formula, symmetry, theory, isotropic Poisson ratio (VRH), polycrystalline longitudinal sound velocity [km/s], isotropic aggregate VS [km/s], elastic Debye temperature θD [K]
Ir3Sn, Pm-3m, PET-OMAD-S (machine-learned potential), 0.329, 4.772, 2.410, 324.6